Computed values

Q: What does DFT-LDA give for monoclinic Sn₃S₄Se₂ (space group C2/m) (remark: doubtful)?
A: The electron band mass is 0.30 m_0.

Q: What does GGA-PBEsol give for hexagonal ordered Na₀.₅Li₀.₅S (space group P-6m2) (remark: doubtful: the gap is so narrow that the bands may be inverted)?
A: The electron band mass is 0.26 m_0.

Task: estimate the SOGGA11 result for Cd3HgSe2STe (space group Cm).
Answer: electron band mass 0.14 m_0

Task: estimate the r²SCAN result for Na2TlNbO4 (space group I-42m).
Answer: electron band mass 0.65 m_0